Simulation summary

Formula, Space group, Method, Magnetic moment per atom [Bohr magnetons per atom]
SnCuY, F-43m, GGA-PBE, 0.00
Mn(OH)3, P1, r2SCAN+rVV10, 0.00
tetragonal barium tungstate, -, r²SCAN, 0.00
MoNiLa2O6, P21/c, r²SCAN, 0.00